* Ga2In4SSe5, two-dimensional crystal: PBEsol (remark: doubtful) ionization potential 5.99 eV
* SnPt2SSe5, sheet, -0.5% uniaxial strain in its plane, at right angles to a shortest lattice vector: PBEsol (remark: doubtful) ionization potential 5.60 eV
* SSeSn, two-dimensional crystal: LDA (remark: doubtful) ionization potential 6.18 eV
* Cu2S2Se2W, two-dimensional crystal, biaxial strain ε_∥ = -1.6%: HSEsol (remark: doubtful: the step to a band edge, which was taken from another method's bands, may not hold here) ionization potential 6.28 eV
* BiSbS3, sheet, +1.5% biaxial strain in its plane: SCAN (remark: doubtful) ionization potential 6.36 eV
* BiScSe2Te, two-dimensional crystal: PBEsol (remark: doubtful) ionization potential 4.84 eV
* PbSe, two-dimensional crystal, +1% in-plane uniaxial strain perpendicular to the shortest lattice vector: HSE06 ionization potential 4.66 eV
* ordered GaSe0.25S0.75, two-dimensional crystal, +1.6% in-plane uniaxial strain perpendicular to the shortest lattice vector: LDA (remark: doubtful) ionization potential 6.35 eV
* Mo2S3Te, sheet, +1.5% biaxial strain in its plane: PBEsol ionization potential 5.51 eV
* MgCaCl4, sheet: PBE ionization potential 8.17 eV
* CdI2, two-dimensional crystal: PBEsol ionization potential 6.28 eV
* AlGa2Sb3Se9, two-dimensional crystal: HSE06 (remark: doubtful) ionization potential 5.87 eV